Task: estimate the r2SCAN+rVV10 result for Ba4PCl5 (Immm).
Answer: effective electron mass in the a direction 0.35 m₀ and m_e* along b 0.39 m₀

Task: estimate the r2SCAN meta-GGA result for CsKMo3O10 (P-1).
Answer: electron effective mass at 12° from the a axis 9.2 m₀ and electron effective mass m_e* at 15° from c 16 m₀

Task: estimate the r2SCAN+rVV10 result for Mg2In2Te5 (P-3m1).
Answer: in-plane (ab) electron effective mass 0.15 m₀ and c-axis electron effective mass 0.17 m₀

Task: estimate the r2SCAN meta-GGA result for ordered BaHf0.75Ti0.25O3 (Amm2).
Answer: c-axis electron effective mass 1.0 m₀ and m_e* along b 3.0 m₀

Task: estimate the r2SCAN+U result for CaYV2O6 (P21).
Answer: m_e* along b 2.6 m₀ and effective electron mass in the a direction 3.0 m₀

Q: What does r2SCAN+rVV10 give for In6Br5Cl (Immm)?
A: The m_e* along b is 0.18 m₀, the c-axis electron effective mass is 0.18 m₀ and the effective electron mass in the a direction is 0.19 m₀.

Q: What does r2SCAN+rVV10 give for ordered K0.2Na0.8Br (C2/m)?
A: The effective electron mass at 12° to the a* axis is 0.35 m₀ and the m_e* perpendicular to that axis is 0.34 m₀.

Task: estimate the r2SCAN+rVV10 result for Tl2SrZrSe4 (P2/m).
Answer: m_e* along b 0.27 m₀, effective electron mass at 3° to the a* axis 12 m₀ and electron effective mass m_e* at 3° from c 31 m₀

Q: What does r2SCAN meta-GGA give for Rb2Mg(SeO3)2 (R-3m)?
A: The in-plane (ab) electron effective mass is 1.8 m₀ and the c-axis electron effective mass is 16 m₀.

Q: What does r2SCAN meta-GGA give for HfZr2Ni4Bi2Sb2 (I-42m)?
A: The in-plane (ab) electron effective mass is 1.3 m₀ and the c-axis electron effective mass is 0.46 m₀.

Task: estimate the r2SCAN meta-GGA result for rubidium hexafluorobismuthate (RbBiF6) (P42/mcm).
Answer: in-plane (ab) electron effective mass 1.5 m₀ and c-axis electron effective mass 1.8 m₀

Task: estimate the r2SCAN meta-GGA result for Li3YPu2S6 (C2/m).
Answer: m_e* along b 12 m₀

Q: What does r2SCAN+rVV10 give for ordered KHg0.5Zn0.5Br3 (R3)?
A: The in-plane (ab) electron effective mass is 0.43 m₀ and the c-axis electron effective mass is 0.53 m₀.

Q: What does r2SCAN+rVV10 give for CsCrP2TeS6 (C2)?
A: The m_e* along b is 2.2 m₀ and the effective electron mass in the a direction is 9.3 m₀.

Q: What does r2SCAN+rVV10 give for (HNO3)(XeF2) (Pnma)?
A: The c-axis electron effective mass is 2.7 m₀ and the m_e* along b is 3.2 m₀.

Q: What does r2SCAN meta-GGA give for CmOCl (P4/nmm)?
A: The in-plane (ab) electron effective mass is 1.1 m₀.